First-principles data

Sr4MgTe5 (space group R-3m) by PET-OMAD-S (machine-learned potential) -> C44 27.85 GPa, Poisson's ratio from the Hill-averaged bulk and shear moduli 0.262, aggregate compressional wave velocity V_P 3.591 km s⁻¹, v_t (polycrystal) 2.039 km s⁻¹, θ_D^el 208.9 K